V₈Sn in I4/mmm, #139, (101)-oriented surface, 8.6 Å thick film by DFT (r2SCAN) → electron work function 3.6 eV
molybdenum phosphide in I4₁md, #109, (110)-oriented surface, 7.9 Å thick film by hybrid DFT (HSE06) → electron work function 4.4 eV
Ca₅Mg₄Y in P4/mmm, #123, (101)-oriented surface, 11.4 Å thick film by hybrid DFT (HSE06) → electron work function 3.0 eV
MnFe₂Ni in P3m1, #156, (112̄0)-oriented surface, 4.9 Å thick film by HSE12s → electron work function 3.7 eV
Fe₂Co₂Pd, thin film exposing the (101) face, ca. 11 Å thick, in the ordered crystal's own setting, outermost Co sites occupied by Ir by DFT (LDA) → electron work function 4.8 eV
MgInBi in F4̄3m, #216, (110)-oriented surface, 12.4 Å thick film by WC → electron work function 3.7 eV
ZrSnSe₄, two-dimensional structure by DFT (r2SCAN) → electron work function 6.2 eV
SrIrCuZn in R3m, (11-20) surface, 4.3 Å film by DFT-PBEsol → electron work function 3.8 eV
WMo in P4/nmm, (100) surface, 11.1 Å film by hybrid DFT (HSE06) → electron work function 4.7 eV
Zr₂Ni₇ in C2/m, #12, (001)-oriented surface, 6.0 Å thick film by hybrid DFT (HSE06) → electron work function 4.8 eV
Ca₂Cu₂Sn in C2/c, #15, (010)-oriented surface, 11.2 Å thick film by HISS → electron work function 3.2 eV
TaFe in Pm3̄m, #221, (110)-oriented surface, 4.3 Å thick film by hybrid DFT (HSE06) (remark: doubtful) → electron work function 4.6 eV